{"compound": "ClF₃ adsorption complex on clean Ta(110)", "system": "coverage 0.81 per nm², reacted: split into Cl (on Ta) and 3 × F (on Ta), 3 Cl-F bonds opened", "method": "vdW-DF2", "shortest bond length between an Cl atom of the adsorbate and an Ta atom of the surface [angstrom]": 2.65}